DFT results

crystal; symmetry; theory; result
potassium hydroxide; P2₁/c, monoclinic; at 0 K, the Pockels tensor; "largest linear electro-optic coefficient at constant strain 0.00 pm/V; maximum clamped EO figure of merit n³r/εr (εr in the field direction) 0.00 pm/V; clamped Pockels figure of merit n³r maximised over direction 0.0 pm/V"
BHS; R3m, rhombohedral; at 0 K, r2SCAN+rVV10; "largest linear electro-optic coefficient at constant strain 0.60 pm/V; maximum clamped electro-optic figure of merit n³r 5.4 pm/V; maximum clamped electro-optic figure of merit n³r/ε (ε along the field) 1.04 pm/V"
Ca₃O₉TiZr₂; P3c1, trigonal; at 0 K, r2SCAN; "largest linear electro-optic coefficient at constant strain 15.89 pm/V; clamped Pockels figure of merit n³r maximised over direction 142.7 pm/V; maximum clamped EO figure of merit n³r/εr (εr in the field direction) 4.96 pm/V"
CsF₃Ge; R3m, rhombohedral; at 0 K, r2SCAN; "largest linear electro-optic coefficient at constant strain 2.64 pm/V; clamped Pockels figure of merit n³r maximised over direction 10.1 pm/V; maximum clamped EO figure of merit n³r/εr (εr in the field direction) 0.93 pm/V"
Ca5(BO3)3F; Cm; at 0 K, r2SCAN; "largest linear electro-optic coefficient at constant strain 1.79 pm/V; maximum clamped electro-optic figure of merit n³r 8.6 pm/V; maximum clamped electro-optic figure of merit n³r/ε (ε along the field) 0.98 pm/V"
potassium lanthanum fluoride; Cm, monoclinic; at 0 K, r2SCAN; "largest linear electro-optic coefficient at constant strain 1.98 pm/V; clamped Pockels figure of merit n³r maximised over direction 7.2 pm/V; maximum clamped EO figure of merit n³r/εr (εr in the field direction) 0.87 pm/V"
AlMoNaO₅; Cc, monoclinic; at 0 K, r2SCAN; "largest linear electro-optic coefficient at constant strain 8.18 pm/V; maximum clamped electro-optic figure of merit n³r 57.5 pm/V; maximum clamped electro-optic figure of merit n³r/ε (ε along the field) 4.48 pm/V"
CaVO2F3; Cc; at 0 K, r2SCAN; "largest linear electro-optic coefficient at constant strain 10.92 pm/V; maximum clamped electro-optic figure of merit n³r 60.8 pm/V; maximum clamped electro-optic figure of merit n³r/ε (ε along the field) 8.31 pm/V"
BaMgPBr; P3m1; at 0 K, r2SCAN+rVV10; "largest linear electro-optic coefficient at constant strain 5.62 pm/V; clamped Pockels figure of merit n³r maximised over direction 52.5 pm/V; maximum clamped EO figure of merit n³r/εr (εr in the field direction) 6.36 pm/V"
wurtzite magnesium telluride; P6₃mc, hexagonal; at 0 K, r2SCAN+rVV10; "largest linear electro-optic coefficient at constant strain 0.65 pm/V; clamped Pockels figure of merit n³r maximised over direction 7.3 pm/V; maximum clamped EO figure of merit n³r/εr (εr in the field direction) 0.98 pm/V"
Ba₃H₁₂Ir₂; P3̄m1, trigonal; at 0 K, the Pockels tensor; "largest linear electro-optic coefficient at constant strain 0.00 pm/V; maximum clamped electro-optic figure of merit n³r/ε (ε along the field) 0.00 pm/V; maximum clamped electro-optic figure of merit n³r 0.00 pm/V"
CdSeO4; Pmn21; at 0 K, r2SCAN; "largest linear electro-optic coefficient at constant strain 1.99 pm/V; clamped Pockels figure of merit n³r maximised over direction 11.9 pm/V; maximum clamped EO figure of merit n³r/εr (εr in the field direction) 1.47 pm/V"
HI₂Rb; I4/mcm, tetragonal; at 0 K, the Pockels tensor; "largest linear electro-optic coefficient at constant strain 0.00 pm/V; maximum clamped electro-optic figure of merit n³r/ε (ε along the field) 0.00 pm/V; maximum clamped electro-optic figure of merit n³r 0.00 pm/V"
VO2F; Cc; at 0 K, r2SCAN; "largest linear electro-optic coefficient at constant strain 99.10 pm/V; clamped Pockels figure of merit n³r maximised over direction 1374.1 pm/V; maximum clamped EO figure of merit n³r/εr (εr in the field direction) 45.75 pm/V"
Na2SbAsSe4; C2; at 0 K, r2SCAN+rVV10; "largest linear electro-optic coefficient at constant strain 77.22 pm/V; maximum clamped electro-optic figure of merit n³r 1824.8 pm/V; maximum clamped electro-optic figure of merit n³r/ε (ε along the field) 49.26 pm/V"
Na₂Nb₄O₁₁; R3c, rhombohedral; at 0 K, r2SCAN; "largest linear electro-optic coefficient at constant strain 81.71 pm/V; maximum clamped electro-optic figure of merit n³r 1047.4 pm/V; maximum clamped electro-optic figure of merit n³r/ε (ε along the field) 10.24 pm/V"